Computed values

crystal & space group & method & remark & result \\
\hline
CaRhPdP$_{2}$ & I-4m2, #119 & DFT-r2SCAN & - & imaginary part of the interband dielectric function at 0.5 eV 32; imaginary part of the interband dielectric function at 0.75 eV 21; imaginary part of the interband dielectric function at 1 eV 24; imaginary part of the interband dielectric function at 1.25 eV 20; imaginary part of the interband dielectric function at 1.5 eV 20; imaginary part of the interband dielectric function at 2 eV 14 \\
LiAcOS & P4/nmm, #129 & DFT-r2SCAN & - & avg. Bader vol. (Li) 3.5 Å^3; avg. Bader vol. (Ac) 23.1 Å^3; avg. Bader vol. (O) 14.0 Å^3; avg. Bader vol. (S) 35.3 Å^3 \\
Sc3Mn2Ga6 & Pnma & DFT-r2SCAN & - & average Sc Bader charge 1.47 e; average Mn Bader charge 0.06 e; average Ga Bader charge -0.75 e \\
C$_{8}$H$_{12}$FeKN$_{8}$ & C2/c, #15 & DFT-HSE06 & - & calculated band gap 3.1 eV \\
TlSbB$_{2}$O$_{6}$ & Cc, #9 & r2SCAN + SOC & - & r2SCAN band gap with spin-orbit coupling 3.80 eV \\
V$_{2}$RuSi & Ama2, #40 & DFT-r2SCAN & - & imaginary part of the interband dielectric function at 0.5 eV 52; imaginary part of the interband dielectric function at 0.75 eV 43; imaginary part of the interband dielectric function at 1 eV 45; imaginary part of the interband dielectric function at 1.25 eV 41; imaginary part of the interband dielectric function at 1.5 eV 39; imaginary part of the interband dielectric function at 2 eV 32 \\
AgAu$_{2}$Sn$_{6}$ & C2/m, #12 & DFT-r2SCAN & - & lightness (L*) 88; a* -1; CIELAB b* 1; C* (CIELAB color) 1 \\
Ac$_{3}$Pt$_{4}$Si$_{2}$ & C2/m, #12 & DFT-r2SCAN & - & ρλ along the worst axis 34.8 ×10⁻¹⁶ Ω m² \\
ordered Li$_{2}$Se$_{0.5}$S$_{0.5}$ & I4$_{1}$/amd, #141 & DFT-r2SCAN & - & n-type DOS effective mass 0.70 mₑ; conduction band effective density of states N$_{c}$ at 300 K 1.5e+19 cm^-3; ΔE to next CB 0.00 eV; hole effective mass 1.2 mₑ; valence-band density-of-states effective mass 2.5 mₑ; valence band effective density of states N$_{v}$ at 300 K 1e+20 cm^-3 \\
Mg$_{2}$CrV$_{3}$O$_{11}$ & P-1, #2 & r2SCAN+U & - & total magnetic moment per atom 0.0 μB per atom \\
Cu(NH3)Cl & I213 & r2SCAN+rVV10 & - & n-type DOS effective mass 0.54 mₑ; conduction band effective density of states N$_{c}$ at 300 K 9.9e+18 cm^-3; ΔE to next CB 0.93 eV; hole effective mass 1.5 mₑ; valence-band density-of-states effective mass 1.4 mₑ; valence band effective density of states N$_{v}$ at 300 K 4.2e+19 cm^-3 \\
La$_{2}$AlGe$_{2}$ & C2/c, #15 & DFT-r2SCAN & metallic, and in good metals electrons carry most of the heat & B/G 1.61; speed of sound (longitudinal) 4.60 km/s; sound velocity v$_{T}$ (shear mode) 2.68 km/s; average sound velocity 2.97 km/s; Debye temperature (Θ$_{D}$) 305 K; amorphous limit of the lattice thermal conductivity 0.66 W/m·K \\
CaLaRu$_{2}$Sn$_{2}$ & P4mm, #99 & DFT-r2SCAN & - & average Ca Bader charge 1.37 e; average La Bader charge 1.40 e; average Ru Bader charge -0.88 e; average Sn Bader charge -0.50 e \\
BaMn$_{2}$F$_{6}$ & P-31m, #162 & r2SCAN+U & - & in-plane (ab) electron effective mass 0.53 mₑ; electron effective mass along c 0.56 mₑ \\
YIr4Ga6 & P-6m2 & DFT-r2SCAN & - & ρλ along the worst axis 25.9 ×10⁻¹⁶ Ω m² \\
VRh6Zn & P4/mmm & DFT-r2SCAN & - & elastic modulus c$_{11}$ 356 GPa; elastic modulus c$_{12}$ 199 GPa; elastic modulus c$_{13}$ 198 GPa; elastic modulus c$_{33}$ 342 GPa; elastic modulus c$_{44}$ 144 GPa; elastic modulus c$_{66}$ 168 GPa \\
Sr$_{2}$Cu$_{3}$ZnGe$_{4}$ & P-4m2, #115 & DFT-r2SCAN & - & width of the energy range where the principal components of Re ε differ in sign 0.00 eV; average interband contribution to Im(ε) in the 800–2500 nm range 26 \\
Ti$_{4}$C$_{2}$SbP & P-6m2, #187 & DFT-r2SCAN & - & volume per atom 14 Å³ per atom \\
ZnUO$_{4}$ & Cmmm, #65 & DFT-r2SCAN & - & E$_{f}$ -2.7 eV atom⁻¹ \\
C$_{8}$H$_{16}$N$_{2}$O$_{4}$ & P2$_{1}$, #4 & r2SCAN+rVV10 shifted to the HSE06 gap & - & zero-frequency electronic refractive index 1.57; high-frequency dielectric constant 2.47; optical constant n at 589 nm 1.59; Δn(λ → ∞) 0.057; optical birefringence at 589 nm 0.059; V-number 59 \\
C$_{14}$H$_{10}$N$_{2}$O$_{5}$ & P2$_{1}$, #4 & r2SCAN+rVV10 & - & avg. Bader vol. (C) 9.7 Å^3; avg. Bader vol. (H) 5.4 Å^3; avg. Bader vol. (O) 16.5 Å^3; avg. Bader vol. (N) 9.9 Å^3 \\
Y3Rh7P2 & Cmmm & DFT-r2SCAN & - & orbital-resolved DOS at E$_{F}$ for Y 4d (eV⁻¹ per Y atom) 0.29; orbital-resolved DOS at E$_{F}$ for Rh 4d (eV⁻¹ per Rh atom) 0.55; orbital-resolved DOS at E$_{F}$ for P 3p (eV⁻¹ per P atom) 0.23 \\
Ba$_{3}$ZnTiWO$_{9}$ & P6$_{3}$mc, #186 & DFT-r2SCAN & - & in-plane (ab) electron effective mass 2.1 mₑ; electron effective mass along c 1.3 mₑ \\
TaVSe$_{3}$ & C2/m, #12 & r2SCAN+rVV10 & - & plasma frequency ω$_{p}$ 0.62 eV; rms band velocity at the Fermi level 1.36 ×10⁵ m/s; electrical resistivity times electron MFP 193 ×10⁻¹⁶ Ω m²; lowest Drude plasma frequency 0.48 eV; maximum plasma frequency 0.74 eV; figure of merit ρλ along the optimal transport axis 158 ×10⁻¹⁶ Ω m² \\
LiAg$_{2}$MnCl$_{6}$ & P1, #1 & r2SCAN+U shifted to the HSE06 gap & - & calculated absorption edge offset above E$_{g}$ 0.04 eV; E$_{onset}$ (direct absorption, α = 10/μm) 1.03 eV; maximum theoretical PV efficiency for a 0.5-micrometer-thick absorber (direct absorption only) 29.2 % \\
Rb$_{2}$GeBr$_{5}$Cl & I4mm, #107 & DFT-HSE06 & - & calculated band gap 1.7 eV \\
NbFe$_{4}$Rh & F-43m, #216 & DFT-r2SCAN & - & magnetisation μ$_{0M}$ 1.47 T; spin polarization P at the Fermi energy -61 % \\
La$_{4}$ScAg$_{3}$ & Pmmm, #47 & DFT-r2SCAN & - & ρλ along the worst axis 24.6 ×10⁻¹⁶ Ω m²; charge-current spin polarization P$_{j}$ 1 % \\
Sr(OH)Cl·4H$_{2}$O & P-1, #2 & r2SCAN+rVV10 & - & bulk elastic modulus 36 GPa \\
Ca$_{2}$CuZn$_{7}$ & P-4m2, #115 & DFT-r2SCAN & - & D(E$_{F}$) 0.48 per eV per atom \\
Mg$_{2}$Pd$_{2}$Bi & P4/mbm, #127 & DFT-r2SCAN & - & ρλ along the worst axis 16.5 ×10⁻¹⁶ Ω m² \\
HfCoNiPt & Pmmm, #47 & DFT-r2SCAN & - & total magnetic moment per atom 0.2 μB per atom \\